Q: What does DFT-PBEsol give for intermetallic IrNiCu4Ga4 (P4mm, No. 99) (remark: doubtful: the k-mesh, or the interpolation on it, may be too coarse)?
A: The mean density of states in a window of roughly ±0.2 eV centred on EF is 0.426 states/eV per atom.

Q: What does DFT-PBEsol give for WC-type NbN (P-6m2, No. 187)?
A: The mean density of states in a window of roughly ±0.2 eV centred on EF is 0.119 states/eV per atom and the energy difference ΔE vs. the rock salt (B1) structure is -167.0 meV atom⁻¹.

Q: What does revPBE+D3(BJ) give for ordered In0.25Ga0.75Se (P3m1, No. 156) (under uniaxial strain of -1.2% in the [11-20] direction)?
A: The atomic volume is 25.7 Å3/atom.

Task: estimate the SevenNet-0 (machine-learned potential) result for Y2CoNiO6 (yttrium cobalt nickel oxide) (P4mm, No. 99) (remark: without LO-TO splitting).
Answer: top zone-centre optical mode 590 cm⁻¹

Task: estimate the MS2 result for RhCo (P-6m2).
Answer: net magnetization 1.34 μ_B/atom

Task: estimate the DFT-r2SCAN result for LaNbO4 (Cmmm).
Answer: mass density 5.549 g/cm3, ⟨dNN⟩ 2.051 Å, length of lattice vector a 7.237 Å, unit-cell parameter b 7.424 Å, unit-cell edge length c 3.295 Å and mean bond length between the La site and its 6 nearest neighbours 2.388 Å
Experimentally, LaNbO4 (monoclinic, C2/c) has a density of 5.906 g/cm³ (powder, X-ray density, XRD unit cell).

Q: What does PET-OMat-S (machine-learned potential) give for Cd3Se2Te (P3m1, No. 156)?
A: The E_form is -0.56 eV atom⁻¹.

Task: estimate the HSE06@PBE result for ordered Ge0.25Si0.75O2 (C2, No. 5) (under 8 GPa pressure).
Answer: calculated minimum vertical band gap 6.801 eV